Simulation summary

## ordered Sn0.25Ge0.75Te (R3m, #160)
vdW-DF results
remark: doubtful: it includes the strain energy of another functional's geometry
mixing enthalpy with respect to R3m GeTe and R3m SnTe: 6.137 meV atom⁻¹